Computed values

1. GaN channel with an a-Ba0.6Sc0.4O1.2 dielectric: r2SCAN with hybrid band edges (remark: a learned potential made the glass) hole tunneling barrier 0.196 eV
2. 4H-SiC channel with an a-Y0.6B0.4O1.29N0.14 dielectric: r2SCAN with hybrid band edges (remark: a learned potential made the glass) hole tunneling barrier 1.892 eV
3. GaN channel with an a-Nb0.5Sc0.5O1.22N0.52 dielectric: r2SCAN with hybrid band edges (remark: a learned potential made the glass) hole tunneling barrier -0.086 eV
4. CuTa on amorphous ZrO2: r2SCAN with HSE06 band edges (remark: a learned potential made the glass; doubtful) E_F − E_v at the interface 3.936 eV
5. Tl3Zr/a-SiO2 interface: r2SCAN with HSE06 band edges (remark: a learned potential made the glass; doubtful) E_F − E_v at the interface 5.47 eV
6. crystalline MoNi/a-HfO2 interface, with 4.5 interfacial O atoms per nm²: r2SCAN with HSE06 band edges (remark: a learned potential made the glass; doubtful) E_F − E_v at the interface 3.357 eV
7. amorphous Mg0.7Be0.3O1 on 4H-SiC: r2SCAN with hybrid band edges (remark: a learned potential made the glass) hole tunneling barrier 2.76 eV
8. 4H-SiC channel with an a-Ge0.8Si0.2O2 dielectric: r2SCAN with hybrid band edges (remark: a learned potential made the glass) hole tunneling barrier 3.398 eV
9. Mo3Ni on amorphous HfSiO4: r2SCAN with HSE06 band edges (remark: a learned potential made the glass; doubtful) E_F − E_v at the interface 4.42 eV
10. Lu/a-HfSiO4 interface: r2SCAN with HSE06 band edges (remark: a learned potential made the glass; doubtful) E_F − E_v at the interface 5.03 eV
11. crystalline CdW on amorphous ZrO2 with 7 O/nm² between them: r2SCAN with HSE06 band edges (remark: a learned potential made the glass; doubtful) E_F − E_v at the interface 3.285 eV
12. Nb3Ir/a-SiO2 interface: r2SCAN with HSE06 band edges (remark: a learned potential made the glass; doubtful) E_F − E_v at the interface 5.195 eV
13. GaN channel with an a-Mg0.5Zr0.5O0.91N0.39 dielectric: r2SCAN with hybrid band edges (remark: a learned potential made the glass) hole tunneling barrier 0.082 eV
14. largely disordered BeTi/a-HfO2 interface, with 2 interfacial O atoms per nm²: r2SCAN with HSE06 band edges (remark: a learned potential made the glass; doubtful) E_F − E_v at the interface 4.294 eV
15. Ba3Ni/a-SiO2 interface: r2SCAN with HSE06 band edges (remark: a learned potential made the glass; doubtful) E_F − E_v at the interface 6.537 eV
16. Os3Ru/a-Al2O3 interface: r2SCAN with HSE06 band edges (remark: a learned potential made the glass; doubtful) E_F − E_v at the interface 3.85 eV
17. GaN channel with an a-La0.5Ti0.5O1.07N0.46 dielectric: r2SCAN with hybrid band edges (remark: a learned potential made the glass) hole tunneling barrier -0.15 eV
18. GaN channel with an a-Ti0.9Sc0.1O1.95 dielectric: r2SCAN with hybrid band edges (remark: a learned potential made the glass) hole tunneling barrier 1.08 eV
19. Ba3Ti/a-HfO2 interface: r2SCAN with HSE06 band edges (remark: a learned potential made the glass; doubtful) E_F − E_v at the interface 4.612 eV
20. GaN channel with an a-Zn0.9Si0.1O1.1 dielectric: r2SCAN with hybrid band edges (remark: a learned potential made the glass) hole tunneling barrier 0.625 eV
21. largely disordered Zr3Al on amorphous ZrO2 with 7 O/nm² between them: r2SCAN with HSE06 band edges (remark: a learned potential made the glass; doubtful) E_F − E_v at the interface 4.406 eV
22. largely disordered Ba3Al/a-HfSiO4 interface, with 4.5 interfacial O atoms per nm²: r2SCAN with HSE06 band edges (remark: a learned potential made the glass; doubtful) E_F − E_v at the interface 5.115 eV
23. crystalline Ta3ZrC4/a-ZrO2 interface, with 7 interfacial O atoms per nm²: r2SCAN with HSE06 band edges (remark: a learned potential made the glass; doubtful) E_F − E_v at the interface 4.11 eV
24. crystalline WAlN2/a-HfO2 interface, with 2 interfacial O atoms per nm²: r2SCAN with HSE06 band edges (remark: a learned potential made the glass; doubtful) E_F − E_v at the interface 4.16 eV
25. NbSb/a-ZrO2 interface: r2SCAN with HSE06 band edges (remark: a learned potential made the glass; doubtful) E_F − E_v at the interface 3.543 eV
26. crystalline Ta3ScN4/a-HfSiO4 interface: r2SCAN with HSE06 band edges (remark: a learned potential made the glass; doubtful) E_F − E_v at the interface 3.777 eV
27. largely disordered AlZr/a-ZrO2 interface, with 4.5 interfacial O atoms per nm²: r2SCAN with HSE06 band edges (remark: a learned potential made the glass; doubtful) E_F − E_v at the interface 4.334 eV
28. largely disordered HfPt/a-Al2O3 interface, with 2 interfacial O atoms per nm²: r2SCAN with HSE06 band edges (remark: a learned potential made the glass; doubtful) E_F − E_v at the interface 4.652 eV
29. amorphous Al0.5Ta0.5O1.22N0.52 on 4H-SiC: r2SCAN with hybrid band edges (remark: a learned potential made the glass) hole tunneling barrier 1.476 eV
30. ZrRh3(110) (Pm-3m)/Pb2ZrTiO6(110) (I4mm) [perovskite (100)] stack: r2SCAN+rVV10 with HSE06 band edges (remark: this method failed a lab check: a barrier's change between two metals on one substrate) E_F − E_v at the interface 2.31 eV
31. Lu3Ni on amorphous ZrO2: r2SCAN with HSE06 band edges (remark: a learned potential made the glass; doubtful) E_F − E_v at the interface 4.32 eV
32. Nb3Hf/a-ZrO2 interface: r2SCAN with HSE06 band edges (remark: a learned potential made the glass; doubtful) E_F − E_v at the interface 4.026 eV